Simulation summary

[r²SCAN] Ni2 Si2 Sr1 [I4/mmm, tetragonal], -2.4% equibiaxial strain in (001): lattice parameter a = 3.951 Å, c-axis length = 10.54 Å, theoretical density = 5.271 g cm⁻³, average nearest-neighbor distance ⟨dNN⟩ = 2.450 Å, distance from silicon to the closest atom in its first coordination shell = 2.267 Å, largest Si–ligand distance in the first coordination shell = 2.267 Å